DFT results

CaTeO₃ in P2₁; Boltzmann equation in r2SCAN; share of the lattice thermal conductivity that is tunnelling between modes at 300 K by the Boltzmann equation in r2SCAN 39.10 %; ratio of the best direction's lattice thermal conductivity to the worst's at 300 K by the Boltzmann equation in r2SCAN 1.96; lattice thermal conductivity in its worst direction at 300 K by the Boltzmann equation in r2SCAN 0.65 W/(m K); mean width of the phonons, as a share of their frequency, at 300 K by the Boltzmann equation in r2SCAN 6.29 %; mean lattice thermal conductivity in r2SCAN at 300 K 1.03 W/(m K)
PrZnSbO in P4/nmm; r2SCAN+rVV10; density 6.86 g/cm³; energy above competing phases -60 meV/atom
Cu₂In₂Te₃S in C2; HSE06; net magnetic moment 0.00 μB/atom
In₁₁S₁₆ in P4̄m2; G0W0 from r2SCAN; narrowing of the bands at the Fermi level by G0W0 from r2SCAN -6 %; occupied bandwidth by G0W0 from r2SCAN 1.25 eV; quasiparticle weight Z at the Fermi level by G0W0 from r2SCAN 0.655
TmNi₆Ge₆ in Immm; r2SCAN; formation energy -0.37 eV/atom
AgIn2AsSe2 in I-4m2; r2SCAN+rVV10; calculated least direct gap 0.05 eV
Sr2Cu3O5 in Cmmm, start: r²SCAN; DFT (r2SCAN); band gap of the r2SCAN run from which G0W0 starts 0.53 eV
LaCo2Ga9 in P6/mmm, (20-21) surface, no spin; r2SCAN; surface energy 0.90 J/m2
Li₄ScPd₃ in Immm; r2SCAN; density 5.37 g/cm³; energy above competing phases 16 meV/atom; cohesive energy 3.32 eV/atom; states at Fermi level 0.31 per eV per atom
Zr₆NiBi₂ in P6̄2m; the Boltzmann equation for a metal (r2SCAN, scaled by Ziman's formula, with PBEsol's spin-orbit correction); phonon-limited resistivity at 77 K by Ziman's formula in r2SCAN, with any correction for spin-orbit coupling 10.64 μΩ cm
MnRuAs in P-62m, gap: HSE06, wavelength: 193, period: 100, width: 30, height: 150; Meep, on r2SCAN; wire-grid extinction ratio at 193 nm 24.1 dB; wire-grid transmittance at 193 nm 28 %
K2TeSe3 in P21/c; strained cells' levels (r2SCAN, without spin-orbit coupling); holes' deformation potential 0.7 eV
TiCoGa₅ in P4/mmm; r2SCAN, from the optical spectrum; plasma energy of the free electrons 4.77 eV
CeTh3O8 in R-3m; r2SCAN; net magnetic moment 0.00 μB/atom
KBaGdMo₃O₁₂ in C2; r2SCAN+U; lowest optical vibration at Γ 59 cm⁻¹
Tm₄HgS₂ in Cmcm; r2SCAN; shear modulus 42 GPa; Young's modulus 108 GPa